First-principles data

We ran rev-vdW-DF2 on SiH3SiH2 adsorbed on N(CH3)2-precovered Mo(110) with 2.7 N(CH3)2 per nm² (in-plane cell area 1.12 nm²) (remark: the layer rearranges into a higher form than its reference, and a lower one may exist; an adsorbate has partly split; an adsorbed state may be short-lived) and found that its shortest bond from adsorbate Si to surface Mo is 2.50 Å, its shortest bond from adsorbate H to surface Mo is 1.83 Å, its longest Si-H bond length within the adsorbate is 1.78 Å and its Si-Si bond length within the adsorbate is 2.84 Å.

When a surface step running in the [011] direction on the (100) facet with aluminum termination of ruthenium monoaluminide (RuAl) [No. 221] (unreconstructed, one layer high, from the vicinal (5 -1 1) surface with terraces 10.5 Å wide, second lowest-energy edge termination in PBEsol at midway chemical potentials, whose least coordinated atom is Al with 4 neighbours, with 1 more Al atom per period than the crystal and its terraces would have) is calculated with RPBE on rescaled PBEsol geometries (remark: such dipoles came out smaller than the few measured ones), the step dipole moment per period (positive if it lowers the work function) is -0.674 D.

When WCl5 adsorbed on a full inhibitor layer of bis(dimethylamino)dimethylsilane (bound by SiMe2(NMe2)2 → SiC4H12N* + C2H6N*; 1.3 per nm²), less one molecule per cell, on clean tungsten (110) surface (1.48 nm² surface unit cell, gas-phase pressure of 10 Pa) is calculated with transition-state theory on rev-vdW-DF2//r²SCAN+rVV10 (remark: not checked against measurements; with estimated vibrations), the log10 of the equilibrium fractional coverage by the intact molecule, ignoring reactions (400 °C) is 0.0.

We ran r²SCAN+rVV10 on an O atom (in C8H11O2Si; bonded to C and Si; one of 2 alike) of the adsorbed product of the step Si-H* + SiPh(OMe)3 → Si-SiPh(OMe)2* + MeOH on Si(100)-(2×1), with one H on each dimer atom (coverage 0.85 per nm²) (remark: the product may have lower forms) and found that its bond length O-C is 1.42 Å, its bond length O-Si is 1.64 Å and its height above the adsorbate-free surface's top heavy atom is 2.1 Å.